Computed values

Rb₂VSe₃ (C2/m); r²SCAN+rVV10; mean Bader basin volume (Rb): 29.3 Å³; mean Bader basin volume (V): 11.5 Å³; mean Bader basin volume (Se): 42.5 Å³
KAuTe₂ (P4/mbm); r²SCAN+rVV10; mean Bader basin volume (K): 21.9 Å³; mean Bader basin volume (Au): 27.8 Å³; mean Bader basin volume (Te): 40.4 Å³
Sr₂PdCu₃Ge₄ (P-4m2); DFT-r2SCAN; mean Bader basin volume (Sr): 17.9 Å³; mean Bader basin volume (Pd): 20.6 Å³; mean Bader basin volume (Cu): 16.1 Å³; mean Bader basin volume (Ge): 20.8 Å³
AgHgSI (P2₁2₁2₁); r²SCAN+rVV10; mean Bader basin volume (Ag): 23.4 Å³; mean Bader basin volume (Hg): 25.6 Å³; mean Bader basin volume (S): 24.4 Å³; mean Bader basin volume (I): 41.9 Å³
La₄Te₃ (I-43d); r²SCAN+rVV10; mean Bader basin volume (La): 26.1 Å³; mean Bader basin volume (Te): 38.7 Å³
LiSrYSe3 (C2/m); r²SCAN+rVV10; mean Bader basin volume (Li): 4.0 Å³; mean Bader basin volume (Sr): 19.4 Å³; mean Bader basin volume (Y): 15.0 Å³; mean Bader basin volume (Se): 37.7 Å³
YN (P63/mmc); DFT-r2SCAN; mean Bader basin volume (Y): 14.4 Å³; mean Bader basin volume (N): 19.9 Å³
Y₃O₃S (R-3); DFT-r2SCAN; mean Bader basin volume (Y): 14.7 Å³; mean Bader basin volume (O): 14.8 Å³; mean Bader basin volume (S): 27.6 Å³